Computed values

- bare tetragonal W2N(001), of the β-Mo2N type, ordered monolayer of the thiol C6H6S (R-SH → RS* + ½ H2, R = phenyl), 3.64 molecules per square nanometre, with 2 in the computational cell: BEEF-vdW on rev-vdW-DF2 geometries (remark: not checked against measurements) WF of the uncoated surface 4.18 eV
- CH3CH2I* → CH2CH2I* + H* step on the (0001) facet of Ru precovered with 0.6 p-cymene per nm², 1.59 nm² cell, cymene: p-cymene: optB88-vdW//rev-vdW-DF2 (remark: the same calculation in rev-vdW-DF2 missed its lab check on clean surfaces' barriers; the saddle is mainly another motion than the bond's breaking; a reactant or product has no intact minimum; further bonds break past the saddle) forward activation barrier from the adsorbed reactant 0.18 eV
- C (space group Fd-3m), Al on C's site next to Mg on C's site, charge 0, spin 1/2, about Cs symmetry, nucleus: C with 4 C at 1.53 to 1.55 Å, 2.43 Å from the atom with the most spin, mean of 4 alike: r2SCAN on HSE06 geometries (remark: in a test radical the isotropic part was over 25% off the all-electron value) isotropic ¹³C hyperfine coupling constant 11.3 MHz, dipolar part of the ¹³C hyperfine interaction, (A∥ − A_iso)/2 3.11 MHz
- ZnO (space group P63mc, no. 186), O-site N at an a+c mixed threading dislocation (TMD), slip vector 1/3⟨11-23⟩, slip plane (1-100), line sense [0001], minimum-energy core found, single defect in a cell 10.4 Å long along the line: r²SCAN (remark: not checked against measurements) core-site defect level (+2/0) above bulk Ev 0.36 eV, core-site defect level (0/-1) above bulk Ev 0.92 eV, charge transition level ε(0/-1) in the bulk, relative to the VBM 0.63 eV
- reaction Rh(EtCp)(chd)* → Rh(chd)* + (EtCp)* on Rh(211) precovered with 7.3 CO per nm², 1.78 nm² cell, chd: 1,3-cyclohexadiene: rev-vdW-DF2 (remark: this method missed its lab check on clean surfaces' barriers; the barrier may be far too high, as the path may not begin at the reactant's lowest pose; a lower path may have been missed) forward activation barrier from the adsorbed reactant 1.66 eV, transition-state energy relative to the gas-phase reactant -1.05 eV
- m-ZrO2, Sc–Cl complex (Sc_Zr–Cl_O), net charge -1, electron spin 1/2, host O site with 3 bonds to Zr averaging 2.09 Å, symmetry close to C1: DD-PBE0 on HSE06 geometries sum of Cl atomic spin populations 0.01 electrons, sum of O atomic spin populations 0.29 electrons, sum of Sc atomic spin populations 0.00 electrons, sum of Zr atomic spin populations 0.70 electrons
- SiCl4* → SiCl3* + Cl* on Ni/Si-terminated NiSi(111) with 1.7 preadsorbed CH2CHCH2 per nm², cell cross-section 1.16 nm^2: rev-vdW-DF2 (remark: this method missed its lab check on clean surfaces' barriers; DFT didn't follow the whole path) forward activation barrier from the adsorbed reactant 0.45 eV, transition-state energy relative to the gas-phase reactant -0.01 eV, change in transition-state energy from the clean surface, with both energies relative to the gas -0.13 eV
- P42/nmc tetragonal HfO2 containing 3.12% calcium and 6.25% tantalum on the metal sites, stress-free, Hf29Ta2CaO64 SQS supercell, one configuration: r2SCAN+rVV10 (remark: not checked against measurements; the tetragonal cell is distorted, and is tetragonal only on average) theoretical energy band gap (counting any defect levels) 4.28 eV
- SiO2-on-Si(001) system compressed by 1.5% along both in-plane axes, Si atom (bonded to 4 O at 1.53 to 1.68 Å; 1.5 Å from the defect's centre; 4.0 Å into the amorphous SiO2 from the interface) at an O dangling bond (backed by one Si) (charge -1; 5.4 Å into the amorphous SiO2 from the interface) in a stack: HSE06 ΔSCF (remark: atoms' shifts narrowly missed their lab check; one small model of the interface; the frozen core made Si's shifts 12% too large in test molecules) Si 2p binding energy shift with respect to the same atom without the defect -2.75 eV
- amorphous indium zinc oxide with an atomic In:Zn ratio of 1:2, O atom (bonded to 3 In and 1 Zn; to 2 In and 1 Zn without the defect; 2.81 Å from the defect) at an O vacancy (charge +2; the missing O was bonded to 2 In and 1 Zn; nearest metals In at 2.1 Å, Zn at 2.2 Å, In at 2.3 Å, Zn at 2.6 Å and Zn at 3.2 Å): r²SCAN (remark: such values missed their lab check; a learned potential made the glass) ¹⁷O quadrupolar coupling constant C_Q -2.59 MHz, η (EFG) 0.73
- (111) face of bare platinum, ordered monolayer of the phosphonic acid C11H25O4P (R-PO(OH)2 → RPO3H* + ½ H2, R = 11-hydroxyundecyl): rev-vdW-DF2 (remark: not checked against measurements; a small difference, which magnifies errors) ΔE per added molecule (3.75 → 4.28 molecules/nm², ΔE < 0 favorable) -1.7 eV
- amorphous Si3N4 with 4.3 NH2 and 4.3 NH per nm², etch step (*N)3Si(OH) + H2O(g) + H2O(g) → (*N)2Si(OH)2 + *NH + H2O(g) (H2O breaking the Si-N back bond, with a second H2O as the proton's relay), at the Si that starts bonded to O at 1.65, N at 1.74, N at 1.75 and N at 1.77 Å, whose 1.75 Å bond breaks, 1.16 nm² cell: HSE06-D3(BJ)//r2SCAN+rVV10 (remark: r2SCAN+rVV10 missed its lab check on barriers; a lower path may exist; its edge-sharing tetrahedra may be unusually reactive; one patch of a glass that a learned potential made; one site of one small amorphous model; the surface is metastable, as it has a lower form) Ea (from the adsorbed state) 3.00 eV, E(TS) − E(separated reactants) 1.79 eV, activation energy of the reverse reaction starting from the adsorbed products 2.84 eV
- the gas-phase dissociative electron attachment e⁻ + AsMe2(NEtMe) → AsMe(NEtMe)⁻ + CH3: PBE0-D3(BJ)//ωB97X-D3(BJ) (remark: not checked against measurements) thermochemical reaction threshold ΔE(0 K) 1.91 eV
- bilayer of SnSSe (Se-Sn-S from the bottom) on SnSSe (S-Sn-Se from the bottom) midway between AbC AbC and AbC BcA stacking, stacking notation starts at the bottom, capitals mark anions: r2SCAN+rVV10 (remark: not checked against measurements) ΔE_stack vs. AbC AbC 19.98 meV per unit cell, interlayer distance between facing atomic planes 3.330 Å
- ZB Zn0.67Mg0.33O containing 4.17% calcium (cation basis), stress-free, Zn30Mg16Ca2O48 SQS supercell, one configuration: r2SCAN+rVV10 (remark: not checked against measurements) energy difference from the wurtzite phase, E − E_wurtzite 30.7 meV per formula unit
- cleavage of the Nb–O bond by H2O2 (O–O bond retained) in water for the NbO(OH)2-ONbO(OH)2 cluster model of Nb2O5, 3 additional explicit water molecules, 1 M etchant, pathway in which the metal first binds the incoming group: PBE0-D3(BJ)/SMD//B3LYP-D4 (remark: this method missed its lab check; includes the metal's uptake of water; the metal may hold too few waters; forms with a further bridge, which can be much lower, were left out) Gibbs free energy of the third intermediate (bond intact, new non-water ligand on the metal) relative to the separated reactants at 25 °C -30.3 kJ mol⁻¹, Gibbs free energy of the product complex relative to the separated reactants at 25 °C -8.0 kJ mol⁻¹
- amorphous In-Ga oxide (In:Ga = 2:1), In atom (bonded to 6 O; 3.38 Å from the defect) at an O vacancy holding one H (charge +1; as H on metal; the missing O was bonded to 2 In and 1 Ga; nearest metals Ga at 1.9 Å, In at 2.3 Å, In at 2.6 Å, In at 3.2 Å and In at 3.4 Å): r²SCAN (remark: not checked against measurements; a learned potential made the glass; without the cell's charged background, about 0.2 eV higher per unit of positive charge; with the core hole its sign may differ) initial-state In 1s core-level binding energy shift relative to the In average in the defect-free film 0.29 eV, initial-state ΔBE(In 1s) vs. the same atom without the defect 0.09 eV
- amorphous gallium zinc oxide with an atomic Ga:Zn ratio of 5:1, O atom (bonded to 3 Ga at 1.84 to 1.90 Å), no defects, quench #3: r2SCAN with semicore states (remark: such values missed their lab check; a learned potential made the glass) ¹⁷O quadrupolar coupling constant C_Q 5.60 MHz
- amorphous gallium zinc oxide with an atomic Ga:Zn ratio of 2:1, O atom (of a hydroxyl; neighbours Ga at 1.87 Å (which has 5 O), Ga at 1.98 Å (5 O); H at 0.980 Å; 0.98 Å from the defect) at interstitial H (charge +1; as a hydroxyl; nearest metals Ga at 2.4 Å, Zn at 2.5 Å, Ga at 2.6 Å, Ga at 3.0 Å and Ga at 3.1 Å), broadening width 1 eV, energies corrected to reproduce the experimental peak in ZnO: LAK with a full core hole on r2SCAN geometries (remark: not checked against measurements; a learned potential made the glass) O K-edge absorption intensity at the top of peak 1 of 3 (as a cross section) 0.98 Mb, O K-edge absorption cross section at the 2nd of 3 peaks 1.52 Mb, O K-edge XANES intensity at the top of peak 3 of 3 (as a cross section) 0.47 Mb
- fluorinated beta-Ga2O3(010), 11.6 F/nm², ligand transfer F* + CH3COCl → Cl* + CH3COF, which hands Cl to a top Ga atom (originally bonded to 3 F and 2 O), 1.37 nm^2 surface supercell: r2SCAN+rVV10 (remark: the ligand ends on another atom; the surface is metastable, as it has a lower form) zero-point vibrational energy correction to the overall reaction energy, separated reactants to separated products 0.02 eV
- an N dangling bond (backed by two Ga and one Al) with added F near the interface of Si3N4 on the polar faces of Al0.25Ga0.75N, 1.0 Å into the Al0.25Ga0.75N from interface 2, the N face, (000-1), of Al0.25Ga0.75N against Si3N4: r²SCAN (remark: one site in one model; the defect moves or rebonds away from this site; the site was built around H, so may be tight; a lower structure may be missing; the passivant doesn't stay bonded at the defect; its depth differs with its charge; not checked against measurements) passivation energy ΔE_pass w.r.t. molecular F2 at EF − E_VBM = Eg/2 in Al0.25Ga0.75N (< 0 if exothermic) -2.86 eV, passivation energy ΔE_pass with HF as precursor and 1/2 H2 as by-product (negative = exothermic), EF at midgap of Al0.25Ga0.75N -0.05 eV
- ZrN (space group Fm-3m), Hf on Zr's site at the coherent twin boundary through the cations on (111): r²SCAN net atomic charge of Hf from Bader analysis, site nearest the fault plane 1.85 e, d_min(Hf–X) at the site nearest the fault plane, X = any neighboring atom 2.315 Å, Q_Bader(Hf), far from the fault 2.15 e, shortest bond length of Hf in the bulk-like region away from the fault 2.247 Å, ΔV_rel at a site remote from the fault plane -1.0 Å3
- monoclinic HfO2(001)/amorphous SiO2 stack, Si atom (bonded to 4 O at 1.58 to 1.73 Å; 2.6 Å from the defect's centre; 0.7 Å into the amorphous SiO2 from the interface) at an O vacancy (charge +2; 1.9 Å into the amorphous SiO2 from the interface) in a stack: PBEsol ΔSCF on HSE06 geometries (remark: atoms' shifts narrowly missed their lab check; one small model of the interface; includes a wider rearrangement of the stack; the frozen core made Si's shifts 12% too large in test molecules; not converged with the cell's size) Si 2p binding energy shift with respect to the same atom without the defect 0.61 eV, initial-state part of the defect-induced Si 2p BE shift (same atom, with vs. without the defect) 0.67 eV
- decomposition of surface-bound RhCl(CO)2 to surface-bound Rh(CO)2 and Cl on Si-terminated MnP-type RhSi(011) (b < a < c) bearing a Rh precoverage of 20.2 per nm², cell cross-section 1.58 nm^2: harmonic transition-state theory on RPBE//rev-vdW-DF2 (remark: the surface itself rearranges; may be too fast, as any rise to the separated fragments isn't counted) log10 of the reaction probability per gas-surface collision at 300 °C 0.0